IrPd6Pt9P2 in C2/m, along: 0 0 1 | DFT (r2SCAN) | ideal tensile strength: 4.6 GPa | tensile strain at the peak stress: 9 %